## B2NP (P-4m2), (100) surface, 7.2 Å film
BEEF-vdW results
E$_{surf}$: 1.4 J m⁻²

## WV2O6 (P42/mnm), (100) surface, 7.0 Å film
MACE-MPA-0 (machine-learned potential) results
E$_{surf}$: 1.1 J m⁻²

## AlIn$_{8}$ (I4/mmm), (100) facet, 20.3 Å film
DFT-r2SCAN results
E$_{surf}$: 0.4 J m⁻²

## FeGa$_{5}$Ru$_{4}$ (P4/mmm), (101) facet, 11.7 Å film
PET-OMat-S (machine-learned potential) results
E$_{surf}$: 1.9 J m⁻²

## rocksalt gallium telluride (Fm$\bar{3}$m), (110) facet, 4.1 Å film
DFT-r2SCAN results
E$_{surf}$: 0.2 J m⁻²

## La5Ag4Sn (P4/mmm), (101) surface, 14.6 Å film
PET-OMat-S (machine-learned potential) results
E$_{surf}$: 0.8 J m⁻²

## InRuSc (I4mm), (110) facet, 11.8 Å film
vdW-DF3-opt1 results
remark: doubtful: it includes the strain energy of another functional's geometry
E$_{surf}$: 1.7 J m⁻²

## NbFeGe (Pnma), (010) surface, 7.6 Å film
PET-OMat-S (machine-learned potential) results
E$_{surf}$: 2.1 J m⁻²

## La$_{3}$N$_{3}$Pd$_{2}$Si$_{2}$ (I4/mmm), (100) facet, 5.8 Å film
DFT-r2SCAN results
E$_{surf}$: 1.4 J m⁻²

## Al$_{3}$Co (P4$_{2}$/mnm), (100) facet, 6.2 Å film
DFT (LDA) results
remark: doubtful: it includes the strain energy of another functional's geometry
E$_{surf}$: 2.2 J m⁻²

## C$_{2}$OTi$_{3}$ (C2/m), (010) facet, 9.1 Å film
BEEF-vdW results
remark: doubtful: it includes the strain energy of another functional's geometry
E$_{surf}$: 2.4 J m⁻²

## Sr3ZnIn (Cmcm), (001) surface, 5.6 Å film
DFT-PBEsol results
E$_{surf}$: 0.5 J m⁻²

## Pb$_{2}$SeTe (I4$_{1}$/amd), (101) facet, 11.2 Å film
DFT-PBEsol results
E$_{surf}$: 0.3 J m⁻²

## cobalt phosphosulfide (P2$_{1}$/c), (010) facet, 13.4 Å film
HISS results
remark: doubtful: it includes the strain energy of another functional's geometry
E$_{surf}$: 1.6 J m⁻²

## Ca8Rh (Fm-3m), (111) surface, 6.4 Å film
PET-OMat-S (machine-learned potential) results
E$_{surf}$: 0.3 J m⁻²

## IrRu$_{3}$ (Imm2), (100) facet, 4.1 Å film
DFT-r2SCAN results
E$_{surf}$: 3.3 J m⁻²

## BaCu$_{2}$Ni (R$\bar{3}$m), (11$\bar{2}$0) facet, 8.3 Å film
DFT-PBEsol results
E$_{surf}$: 1.0 J m⁻²

## GePt$_{10}$Si$_{4}$ (C2/m), (110) facet, 10.7 Å film
MS1 results
remark: doubtful: it includes the strain energy of another functional's geometry
E$_{surf}$: 2.2 J m⁻²

## Cd4HgO5 (I4/m), (001) surface, 9.4 Å film
N12 results
remark: doubtful: it includes the strain energy of another functional's geometry
E$_{surf}$: 0.5 J m⁻²

## Ba$_{6}$PdSr$_{2}$ (Fm$\bar{3}$m), (111) facet, 7.2 Å film
DFT-HSE06 results
remark: doubtful: it includes the strain energy of another functional's geometry
E$_{surf}$: 0.3 J m⁻²

## LaIr2Ge2 (P4/nmm), (100) surface, 6.4 Å film
DFT-PBEsol results
E$_{surf}$: 1.5 J m⁻²

## AgBa$_{2}$O$_{4}$ (I4/mmm), (001) facet, 12.9 Å film
DFT-PBEsol results
E$_{surf}$: 0.5 J m⁻²

## As$_{2}$InSr$_{2}$ (Cmc2$_{1}$), (100) facet, 8.6 Å film
optB88-vdW results
remark: doubtful: it includes the strain energy of another functional's geometry
E$_{surf}$: 0.7 J m⁻²

## UIrSn (P-62m), (10-10) surface, 12.6 Å film
DFT-PBEsol results
E$_{surf}$: 1.6 J m⁻²